Crystal, Space group, System, Functional, Static refractive index in the independent-particle approximation, Long-wavelength birefringence in the independent-particle approximation
monoclinic Li3Zn3Ti6O16 (lithium zinc titanium oxide), "P2_1, monoclinic", "gap: HSE06, wavelength: 589, thickness: 500", "r2SCAN+U with independent particles and HSE06's gap, at long wavelengths", 2.18, 0.037
tetragonal La2O2Te (lanthanum oxytelluride), "I4/mmm, tetragonal", "gap: HSE06, wavelength: 589, thickness: 500", "r2SCAN with independent particles and HSE06's gap, at long wavelengths", 2.44, 0.136
Hg3ZnS4, P-43m, "gap: own, wavelength: 589, thickness: 500", "r2SCAN+rVV10 with independent particles and r2SCAN+rVV10's gap, at long wavelengths", 3.01, 0.000